(10-10) slab in vacuum with 6 cation layers cleaved from bulk wurtzite ZnO (space group P6_3mc), 2×1 cell, bare, doped with 2 N for O and 1 O vacancy per 34 Å² cell, dopants in the outermost cation layer by r2SCAN on r2SCAN+rVV10 geometries (remark: not checked against measurements) → solution energy (taking up NH3 and giving off H2O) 2.161 eV per N, change on doping in the vacuum-level step (face near the dopants minus far face) -0.58 eV